At the GGA-PBEsol level, H3GaNF3 [Aem2] (+2.25% biaxial strain in the (010) plane) (remark: doubtful) shows a harmonic average of the effective mass of holes over crystal directions of 3.771 m₀. According to HSEsol, In3GaP4O16 [C2, #5] has a theoretical bandgap energy of 4.47 eV. According to PET-MAD-S 1.6 (machine-learned potential), RaNiCl6 [R-3m, #166] (cell parameters taken from RaPdCl6) has an elastic stiffness coefficient c44 of 12.42 GPa, a Poisson's ratio (Voigt–Reuss–Hill average) of 0.259, a polycrystalline longitudinal sound velocity of 2.941 km/s, a shear sound speed (polycrystalline) of 1.678 km/s and a Debye temperature from elastic constants of 184.9 K. At the GGA-PBEsol level, H-phase Ti2AlC shows an E_f of -0.77 eV atom⁻¹. At the PET-OMat-S (machine-learned potential) level, CoNiSi2 [P21/m, #11] shows an atomic volume of 11.4 A^3/atom. At the HSE level, LiFeBr2I2 [C2, #5] (ε_biax = +1.5% in the (001) plane) shows a magnetization M of 0.00 μB per atom. According to GGA-PBEsol, Ga2Al2NAs3 [P-4m2, #115] has an E_f of -0.24 eV atom⁻¹. At the PET-MAD-S 1.6 (machine-learned potential) level, BaZnIn6 [P4/mmm, #123] shows a bulk elastic modulus of 43 GPa.